First-principles data

formula; symmetry; case; theory; remark; result
Ca2Nb2SnGe; Cmcm; -0.5% uniaxial strain along [010]; r2SCAN; -; "distance from tin to the furthest atom in its first coordination sphere 3.341 angstrom; average lateral strain 0.100 %"
Pb4Sn3S6Se; Cm; at 2 GPa; PBEsol; -; "distance from tin to the furthest atom in its first coordination sphere 2.940 angstrom; (V − V0)/V0 -3.229 %"
α-PbO2-type SnO2; Pbcn; -2.4% uniaxial strain along [001]; HSE06; -; "distance from tin to the furthest atom in its first coordination sphere 2.115 angstrom; average lateral strain 0.790 %"
Co3Cu3Sn2; Pmmm; -; PBEsol; -; distance from tin to the furthest atom in its first coordination sphere 2.667 angstrom
SrMgSn2Se4; Cmmm; -1.5% biaxial strain in the (100) plane; r2SCAN; -; "distance from tin to the furthest atom in its first coordination sphere 2.977 angstrom; relative change in the (100) interplanar spacing 1.075 %"
Sn3O4; P21/c; +1.5% biaxial strain in the (100) plane; r2SCAN+rVV10; -; "distance from tin to the furthest atom in its first coordination sphere 2.125 angstrom; relative change in the (100) interplanar spacing -0.918 %"
Sn3SeTe2; C2/c; -0.8% biaxial strain in the (001) plane; r2SCAN; -; "distance from tin to the furthest atom in its first coordination sphere 3.238 angstrom; relative change in the (001) interplanar spacing 0.845 %"
Ti2SnPtS8; P2/m; -1% biaxial strain in the (001) plane; r2SCAN+D3(BJ); -; "distance from tin to the furthest atom in its first coordination sphere 2.557 angstrom; relative change in the (001) interplanar spacing 0.861 %"
Pb2SnS3; Amm2; -1.5% uniaxial strain along [001]; r2SCAN+rVV10; -; "distance from tin to the furthest atom in its first coordination sphere 2.523 angstrom; average lateral strain 0.159 %"
Sn2SeTe; Pmn21; +2.4% uniaxial strain along [100]; r2SCAN+rVV10; -; "distance from tin to the furthest atom in its first coordination sphere 2.976 angstrom; average lateral strain -0.936 %"
PbSnMgTe3; Imm2; -; HSE06; -; distance from tin to the furthest atom in its first coordination sphere 3.284 angstrom
Cu2HgSnSSe3; Cm; -0.5% uniaxial strain along [001]; r2SCAN; -; "distance from tin to the furthest atom in its first coordination sphere 2.582 angstrom; average lateral strain 0.168 %"
SnClI; Pnma; -; r2SCAN+rVV10; -; distance from tin to the furthest atom in its first coordination sphere 3.077 angstrom
PdAuAg2Sn6; P2; +1.6% uniaxial strain along [100]; r2SCAN; doubtful; distance from tin to the furthest atom in its first coordination sphere 3.517 angstrom
Rh7Sn3; C2/m; -3% uniaxial strain along [010]; r2SCAN; -; "distance from tin to the furthest atom in its first coordination sphere 3.167 angstrom; average lateral strain 1.181 %"
Pd8Sn2Bi; C2/m; +0.8% uniaxial strain along [100]; r2SCAN; -; "distance from tin to the furthest atom in its first coordination sphere 2.762 angstrom; average lateral strain -0.293 %"
Sn2S3Se; C2/m; +1% biaxial strain in the (001) plane; r2SCAN+D3(BJ); -; "distance from tin to the furthest atom in its first coordination sphere 2.690 angstrom; relative change in the (001) interplanar spacing -0.673 %"
PbSnS2; Amm2; -; r2SCAN+rVV10; -; distance from tin to the furthest atom in its first coordination sphere 2.523 angstrom
Zn3SnHg2S6; P1; -3.6% uniaxial strain along [100]; HSE06; -; "distance from tin to the furthest atom in its first coordination sphere 2.854 angstrom; average lateral strain 1.531 %"